DFT results

1. hexagonal Pt₂Ga₃ in P6₃/mmc, #194: GGA-PBEsol net magnetic moment μ 0.00 μB per atom